Simulation summary

## palladium monoselenide (P6_3mc)
LDA (VWN) results
remark: doubtful: it includes the strain energy of another functional's geometry
E − E(R-3m): 175.9 meV per atom

## AgBiTe2 (P4/mmm)
PET-OMAD-S (machine-learned potential) results
E − E(R-3m): 98.41 meV per atom